Within LAK on r²SCAN geometries, bulk AlAs (F-43m) in which 3.12% of the aluminum sites are occupied by silicon (impurity density 6.8×10²⁰ cm⁻³) (periodic neutral impurities, r2SCAN lattice of the undoped host, spin-orbit coupling neglected) (remark: the same calculation in HSE06 missed its lab check) is found to have a Fermi level above the valence band edge of 2.393 eV, an optical effective mass of the electrons of 0.488 m_e and a unscreened plasma energy of 1.39 eV. Within LAK on r²SCAN geometries, rutile GeO2 (P42/mnm) with H/(H+O) = 1.04% (7.5×10²⁰ cm⁻³) (periodic neutral impurities, r2SCAN lattice of the undoped host, spin-orbit coupling neglected) (remark: the same calculation in HSE06 missed its lab check; the Fermi level is uncertain) is found to have a Fermi level above the valence band edge of 3.655 eV and a rise of the absorption edge of 0.936 eV. Within TASK on r²SCAN geometries, CdS:Ga (wurtzite, P63mc) with Ga_Cd on 6.25% of the Cd sublattice, 1.2×10²¹ cm⁻³ (neutral dopants in a periodic supercell, lattice constants fixed at the undoped r2SCAN+rVV10 values, without SOC) (remark: the same calculation in HSE06 missed its lab check; the Fermi level is uncertain) is found to have a Fermi level above the valence band edge of 3.595 eV and a rise of the absorption edge of 0.901 eV. Within TASK on r²SCAN geometries, InN in the P63mc structure containing 4.5×10²⁰ tin impurities per cubic centimeter on 1.39% of the indium lattice positions (periodic neutral impurities, r2SCAN lattice of the undoped host, spin-orbit coupling neglected) (remark: the same calculation in HSE06 missed its lab check) is found to have a Fermi level above the valence band edge of 1.729 eV, a rise of the absorption edge of 1.251 eV, an optical effective mass of the electrons of 0.308 m_e and a unscreened plasma energy of 1.41 eV.